First-principles data

When CaGe3Se4 (Pm, #6) is calculated with r²SCAN shifted to the HSE06 gap, the long-wavelength index of refraction is 3.69, the optical dielectric constant is 13.6, the index of refraction n for 589 nm light is 4.41, the long-wavelength birefringence is 0.498, the birefringence value (Δn) at λ = 589 nm is 0.701 and the photon energy hν at the 1 per micron onset of direct absorption is 1.06 eV.

We ran r²SCAN+rVV10 shifted to the HSE06 gap on BaZrCl6 (C2/c) and found that its long-wavelength index of refraction is 1.84, its optical dielectric constant is 3.40, its index of refraction n for 589 nm light is 1.89, its long-wavelength birefringence is 0.036, its birefringence value (Δn) at λ = 589 nm is 0.042 and its Abbe number is 27.

When C10H12N2NiO6S2 (P-1, #2) is calculated with r²SCAN+rVV10 shifted to the HSE06 gap, the long-wavelength index of refraction is 1.81, the optical dielectric constant is 3.28, the index of refraction n for 589 nm light is 1.85, the long-wavelength birefringence is 0.302, the birefringence value (Δn) at λ = 589 nm is 0.340 and the Abbe number is 27.

When La2SF4 (P42/mnm, #136) is calculated with r²SCAN shifted to the HSE06 gap, the long-wavelength index of refraction is 1.92, the optical dielectric constant is 3.70, the index of refraction n for 589 nm light is 1.96, the long-wavelength birefringence is 0.018, the birefringence value (Δn) at λ = 589 nm is 0.021 and the Abbe number is 34.

We ran r²SCAN shifted to the HSE06 gap on MgHF (Pmn21) and found that its long-wavelength index of refraction is 1.56, its optical dielectric constant is 2.43, its index of refraction n for 589 nm light is 1.58, its long-wavelength birefringence is 0.079, its birefringence value (Δn) at λ = 589 nm is 0.088 and its Abbe number is 43.

When Ca2RhF8 (C2/m, #12) is calculated with r²SCAN shifted to the HSE06 gap, the long-wavelength index of refraction is 1.63, the optical dielectric constant is 2.66, the index of refraction n for 589 nm light is 1.72, the long-wavelength birefringence is 0.135, the birefringence value (Δn) at λ = 589 nm is 0.315 and the photon energy hν at the 1 per micron onset of direct absorption is 2.28 eV.

We ran r²SCAN shifted to the HSE06 gap on Ag2HgGeS4 (Pc, #7) and found that its long-wavelength index of refraction is 2.60, its optical dielectric constant is 6.75, its index of refraction n for 589 nm light is 2.84, its long-wavelength birefringence is 0.053, its birefringence value (Δn) at λ = 589 nm is 0.119 and its photon energy hν at the 1 per micron onset of direct absorption is 1.59 eV.

When CaBi2S4 (R-3m, #166) is calculated with r²SCAN shifted to the HSE06 gap with spin–orbit coupling, the long-wavelength index of refraction is 3.16, the optical dielectric constant is 9.95, the index of refraction n for 589 nm light is 3.74, the long-wavelength birefringence is 0.278, the birefringence value (Δn) at λ = 589 nm is 0.503 and the photon energy hν at the 1 per micron onset of direct absorption is 1.25 eV.

When CdTh(AsO4)2 (I-4m2) is calculated with r²SCAN shifted to the HSE06 gap, the long-wavelength index of refraction is 1.83, the optical dielectric constant is 3.36, the index of refraction n for 589 nm light is 1.86, the long-wavelength birefringence is 0.077, the birefringence value (Δn) at λ = 589 nm is 0.080 and the Abbe number is 48.

When C12H14Cl2N2Zn (C2/c, #15) is calculated with r²SCAN+rVV10 shifted to the HSE06 gap, the long-wavelength index of refraction is 1.75, the optical dielectric constant is 3.08, the index of refraction n for 589 nm light is 1.79, the long-wavelength birefringence is 0.150, the birefringence value (Δn) at λ = 589 nm is 0.167 and the Abbe number is 27.

When C14H18Cl2N2Pt (P21/c) is calculated with r²SCAN+rVV10 shifted to the HSE06 gap, the long-wavelength index of refraction is 1.82, the optical dielectric constant is 3.30, the index of refraction n for 589 nm light is 1.86, the long-wavelength birefringence is 0.273, the birefringence value (Δn) at λ = 589 nm is 0.315 and the Abbe number is 24.

We ran r²SCAN+U shifted to the HSE06 gap on Li2CoP2O7 (C2/c, #15) and found that its long-wavelength index of refraction is 1.57, its optical dielectric constant is 2.46, its index of refraction n for 589 nm light is 1.58, its long-wavelength birefringence is 0.012, its birefringence value (Δn) at λ = 589 nm is 0.012 and its Abbe number is 60.

When MnAsO2At (P21/m, #11) is calculated with r²SCAN shifted to the HSE06 gap, the long-wavelength index of refraction is 2.42, the optical dielectric constant is 5.84, the index of refraction n for 589 nm light is 2.56, the long-wavelength birefringence is 0.079, the birefringence value (Δn) at λ = 589 nm is 0.104 and the Abbe number is 13.

We ran r²SCAN shifted to the HSE06 gap on BiAmO3 (C2/m, #12) and found that its long-wavelength index of refraction is 2.27, its optical dielectric constant is 5.16, its index of refraction n for 589 nm light is 2.49, its long-wavelength birefringence is 0.113, its birefringence value (Δn) at λ = 589 nm is 0.171 and its photon energy hν at the 1 per micron onset of direct absorption is 2.03 eV.

We ran r²SCAN+U+rVV10 shifted to the HSE06 gap on CsTlMnBr4 (P21/m, #11) and found that its long-wavelength index of refraction is 1.89, its optical dielectric constant is 3.58, its index of refraction n for 589 nm light is 1.95, its long-wavelength birefringence is 0.061, its birefringence value (Δn) at λ = 589 nm is 0.069 and its Abbe number is 23.

We ran r²SCAN shifted to the HSE06 gap on LaZn3As3 (P63/mmc, #194) and found that its long-wavelength index of refraction is 3.50, its optical dielectric constant is 12.3, its index of refraction n for 589 nm light is 4.49, its long-wavelength birefringence is 0.024, its birefringence value (Δn) at λ = 589 nm is 0.485 and its photon energy hν at the 1 per micron onset of direct absorption is 1.45 eV.

When LiMg2ReN4 (Pmn21, #31) is calculated with r²SCAN shifted to the HSE06 gap, the long-wavelength index of refraction is 2.26, the optical dielectric constant is 5.10, the index of refraction n for 589 nm light is 2.36, the long-wavelength birefringence is 0.017, the birefringence value (Δn) at λ = 589 nm is 0.018 and the Abbe number is 17.

When Mn3CrO8 (R-3m, #166) is calculated with r²SCAN+U+rVV10 shifted to the HSE06 gap, the long-wavelength index of refraction is 2.51, the optical dielectric constant is 6.32, the index of refraction n for 589 nm light is 2.79, the long-wavelength birefringence is 0.552, the birefringence value (Δn) at λ = 589 nm is 0.663 and the photon energy hν at the 1 per micron onset of direct absorption is 2.33 eV.

When Rb2Ba(CO3)2 (R-3m, #166) is calculated with r²SCAN shifted to the HSE06 gap, the long-wavelength index of refraction is 1.58, the optical dielectric constant is 2.50, the index of refraction n for 589 nm light is 1.59, the long-wavelength birefringence is 0.116, the birefringence value (Δn) at λ = 589 nm is 0.122 and the Abbe number is 63.

We ran r²SCAN+rVV10 shifted to the HSE06 gap on KScP2S6 (Fdd2, #43) and found that its long-wavelength index of refraction is 2.11, its optical dielectric constant is 4.43, its index of refraction n for 589 nm light is 2.20, its long-wavelength birefringence is 0.144, its birefringence value (Δn) at λ = 589 nm is 0.171 and its Abbe number is 15.

When Fr2Te5 (C2/m, #12) is calculated with r²SCAN+rVV10 shifted to the HSE06 gap, the long-wavelength index of refraction is 3.16, the optical dielectric constant is 10.0, the index of refraction n for 589 nm light is 3.99, the long-wavelength birefringence is 0.305, the birefringence value (Δn) at λ = 589 nm is 2.797 and the photon energy hν at the 1 per micron onset of direct absorption is 1.29 eV.

When Cs2SrPa2S7 (I4/mmm, #139) is calculated with r²SCAN+rVV10 shifted to the HSE06 gap, the long-wavelength index of refraction is 2.36, the optical dielectric constant is 5.59, the index of refraction n for 589 nm light is 2.65, the long-wavelength birefringence is 0.071, the birefringence value (Δn) at λ = 589 nm is 0.022 and the photon energy hν at the 1 per micron onset of direct absorption is 2.53 eV.

When C14H24N6O12S2Zn (P-1) is calculated with r²SCAN+rVV10 shifted to the HSE06 gap, the long-wavelength index of refraction is 1.78, the optical dielectric constant is 3.18, the index of refraction n for 589 nm light is 1.86, the long-wavelength birefringence is 0.407, the birefringence value (Δn) at λ = 589 nm is 0.534 and the Abbe number is 10.

In the lab, Y2GeO5 (phase not stated) shows a refractive index of 1.848. We ran r²SCAN shifted to the HSE06 gap on Y2GeO5 (Pnma, #62) and found that its long-wavelength index of refraction is 1.87, its optical dielectric constant is 3.50, its index of refraction n for 589 nm light is 1.90, its long-wavelength birefringence is 0.017, its birefringence value (Δn) at λ = 589 nm is 0.018 and its Abbe number is 49.

We ran r²SCAN+rVV10 shifted to the HSE06 gap on ErSI (Pmmn, #59) and found that its long-wavelength index of refraction is 2.18, its optical dielectric constant is 4.76, its index of refraction n for 589 nm light is 2.29, its long-wavelength birefringence is 0.094, its birefringence value (Δn) at λ = 589 nm is 0.120 and its Abbe number is 15.

We ran r²SCAN+U shifted to the HSE06 gap on Ni2CoV3(PO4)6 (P1) and found that its long-wavelength index of refraction is 1.99, its optical dielectric constant is 3.98, its index of refraction n for 589 nm light is 2.18, its long-wavelength birefringence is 0.023, its birefringence value (Δn) at λ = 589 nm is 0.045 and its photon energy hν at the 1 per micron onset of direct absorption is 1.40 eV.

When LiPb2InO6 (R3, #146) is calculated with r²SCAN shifted to the HSE06 gap, the long-wavelength index of refraction is 2.31, the optical dielectric constant is 5.35, the index of refraction n for 589 nm light is 2.65, the long-wavelength birefringence is 0.069, the birefringence value (Δn) at λ = 589 nm is 0.063 and the photon energy hν at the 1 per micron onset of direct absorption is 1.90 eV.

We ran r²SCAN shifted to the HSE06 gap on RbNaSiF6 (P312) and found that its long-wavelength index of refraction is 1.32, its optical dielectric constant is 1.74, its index of refraction n for 589 nm light is 1.32, its long-wavelength birefringence is 0.001, its birefringence value (Δn) at λ = 589 nm is 0.000 and its Abbe number is 130.

We ran r²SCAN+rVV10 shifted to the HSE06 gap on Sr2GaAsSe5 (Cmc21, #36) and found that its long-wavelength index of refraction is 2.89, its optical dielectric constant is 8.34, its index of refraction n for 589 nm light is 3.37, its long-wavelength birefringence is 0.357, its birefringence value (Δn) at λ = 589 nm is 0.667 and its photon energy hν at the 1 per micron onset of direct absorption is 2.28 eV.

In the lab, LiTaO3 (R3c) shows a refractive index of 2.18, an electronic permittivity of 4.73 (single crystal, at 500 nm, in the basal plane, square of index near 500 nm, not long-wavelength limit) and a size of the birefringence of 0.006 (single crystal, at 589 nm). When LiTaO3 (Pnma, #62) is calculated with r²SCAN shifted to the HSE06 gap, the long-wavelength index of refraction is 2.13, the optical dielectric constant is 4.52, the index of refraction n for 589 nm light is 2.18, the long-wavelength birefringence is 0.029, the birefringence value (Δn) at λ = 589 nm is 0.034 and the Abbe number is 27.

When Sc6ReO12 (R-3, #148) is calculated with r²SCAN shifted to the HSE06 gap, the long-wavelength index of refraction is 2.18, the optical dielectric constant is 4.77, the index of refraction n for 589 nm light is 2.26, the long-wavelength birefringence is 0.036, the birefringence value (Δn) at λ = 589 nm is 0.023 and the photon energy hν at the 1 per micron onset of direct absorption is 1.79 eV.

We ran r²SCAN shifted to the HSE06 gap on Rb2ThF6 (P-62m, #189) and found that its long-wavelength index of refraction is 1.51, its optical dielectric constant is 2.27, its index of refraction n for 589 nm light is 1.52, its long-wavelength birefringence is 0.004, its birefringence value (Δn) at λ = 589 nm is 0.004 and its Abbe number is 95.